crystal & space group & case & method & remark & HSE06-calculated depth of the deepest anion vacancy defect level, measured from the nearer of the VBM and CBM [eV] & donor ionisation energy E$_C$ − E$_D$ calculated with HSE06 [eV] \\
\hline
CdI2-type HfSe$_2$ & - & selenium vacancy ($\mathrm{V_{Se}}$) & a hydrogen-like model (on r²SCAN+rVV10's band mass) & a hydrogen-like estimate & 0.05 & 0.01 \\
CsAuTe & Pmma & tellurium vacancy ($\mathrm{V_{Te}}$) & the study of a defect in HSE06 (with r²SCAN+rVV10's lattice and size correction) & - & 0.21 & 1.58 \\